RPBE run on a 5-atom Rh cluster on bare TiN(100), unreacted with the surface (remark: the same calculation in r2SCAN+rVV10 missed its lab check) finished: energy of the heaped or upright form less the flat-lying form = -1.01 eV